Computed values

PBE0-D3(BJ)//ωB97X-D3(BJ) gives the EI fragmentation WCl5(C2H4) + e⁻ → [C2H4]⁺ + WCl5 + 2e⁻ (gas phase) (remark: not checked against measurements) a thermochemical threshold Eth(0 K) of 10.57 eV. r2SCAN-D4//ωB97X-D3(BJ) gives electron-impact dissociative attachment of ReCl4 gas forming ReCl3 and Cl⁻ (remark: not checked against measurements) a thermochemical threshold Eth(0 K) of -0.11 eV. B2GP-PLYP-D3(BJ)//ωB97X-D3(BJ) gives the gas-phase ion-pair formation e⁻ + Ti(iPr)(OMe)3 → Ti(iPr)(OMe)2⁺ (rearranged) + OCH3⁻ + e⁻ (remark: not checked against measurements) a thermochemical threshold Eth(0 K) of 8.95 eV. B2GP-PLYP-D3(BJ)//ωB97X-D3(BJ) gives the gas-phase dissociative ionization e⁻ + B(NMe2)2 → B(NMe2) + NMe2⁺ + 2 e⁻ (remark: not checked against measurements; a ground state's spin is unsure; the ion is taken intact, though it has a lower isomer) a thermochemical threshold Eth(0 K) of 12.14 eV. PBE0-D3(BJ)//ωB97X-D3(BJ) gives the gas-phase dissociative electron attachment e⁻ + SnMe3(NC4H8) → SnMe2(NC4H8)⁻ + CH3 (ligand: pyrrolidino) (remark: not checked against measurements) a thermochemical threshold Eth(0 K) of 1.11 eV. CCSD(T)//ωB97X-D3(BJ) gives electron-impact dissociative attachment of SiHBr3 gas forming SiHBr2 and Br⁻ (remark: not checked against measurements) a thermochemical threshold Eth(0 K) of 0.60 eV. PBE0-D3(BJ)//ωB97X-D3(BJ) predicts that the gas-phase dissociative electron attachment e⁻ + CuCp(PF3) → CuCp + PF3⁻ (remark: not checked against measurements) has a thermochemical threshold Eth(0 K) of 2.15 eV. r2SCAN-D4//ωB97X-D3(BJ) predicts that dissociative electron capture by Mo(NH2) to form Mo + NH2⁻ in the gas phase (remark: not checked against measurements; a structure keeps a stray imaginary mode) has a thermochemical threshold Eth(0 K) of 2.06 eV. CCSD(T)//ωB97X-D3(BJ) gives the gas-phase reaction e + Mg(SH) → Mg⁺ + SH + 2e (remark: not checked against measurements) a thermochemical threshold Eth(0 K) of 9.59 eV. CCSD(T)//ωB97X-D3(BJ) gives the dissociative attachment process e + CCl2I2 → I + CCl2I⁻ in the gas phase (remark: not checked against measurements) a thermochemical threshold Eth(0 K) of -0.63 eV. CCSD(T)//ωB97X-D3(BJ) gives I⁻ formation from gaseous SnBrI3 by electron-induced ion-pair dissociation, leaving SnBrI2⁺ (remark: not checked against measurements) a thermochemical threshold Eth(0 K) of 7.15 eV. ωB97M-V//ωB97X-D3(BJ) gives the gas-phase ion-pair formation e⁻ + SiHFClBr → SiHFCl⁺ + Br⁻ + e⁻ (remark: not checked against measurements) a thermochemical threshold Eth(0 K) of 8.78 eV.